DFT results

amorphous GeSe2, reaction Ge-Se + H2S → Ge-SH + H-Se of one molecule with one Ge-Se bond, at one 2.36 Å bond picked as typical, with the attacked Ge bonded to 4 Se, and the leaving Se to 2 Ge at an angle of 102° to the bond by r²SCAN+rVV10 (remark: not checked against measurements; a learned potential made the glass) => relative energy ΔE of the reactant complex (free gas + empty glass = 0) 0.43 eV